First-principles data

r²SCAN+SOC gives the neutral Sn vacancy (V(Sn)) (site 1 of 3) in La2Pt3IrSn4 intermetallic (C222, #21) (30-atom host supercell) a density of states within about 0.4 eV of the Fermi energy of 0.592 states/eV per atom.